First-principles data

compound, symmetry, case, method, transition level above valence band (+1/0) [eV], transition level below conduction band (+1/0) [eV]
InGa7As8, F-43m, native Ga interstitial (Ga_i), r2SCAN with HSE06 band edges, 1.05, 0.00